First-principles data

bare Ru(0001), reaction Ru(acac)2(CO)2 → Ru(acac)2(CO)* + CO* (Ru(acac)2(CO)2 = bis(acetylacetonato)dicarbonylruthenium) at a full inhibitor layer of acetic acid (bound by AcOH → C2H3O2* + ½ H2; 7.6 per nm²), 1.57 nm² cell | optB88-vdW//r²SCAN+rVV10 (remark: not checked against measurements; from a constrained structure, not a true saddle; its electronic state is in doubt; the inhibitors move aside, over an unknown barrier) | E_TS relative to the separated reactants 5.19 eV | activation barrier relative to the adsorbed state 5.90 eV | shift of the transition-state energy by the inhibitor, inhibited less uninhibited surface, each at its best site 8.06 eV
bare TiN(100), reaction Mo(cht)(CO)3 → C10H7MoO3* + H* (by C-H scission, on the surface's metal atoms; Mo(cht)(CO)3 = tricarbonyl(cycloheptatriene)molybdenum) at a full inhibitor layer of trimethoxy(propyl)silane (bound by Si(nPr)(OMe)3 → SiC5H13O2* + CH3O*; 1.7 per nm²), less one molecule per cell,, 1.78 nm² cell, gas at 10 Pa | transition-state theory on rev-vdW-DF2//r²SCAN+rVV10 (remark: not checked against measurements; from a constrained structure, not a true saddle; with estimated vibrations) | lg(k/s⁻¹) for the reaction starting from the adsorbed state, 250 °C -2.8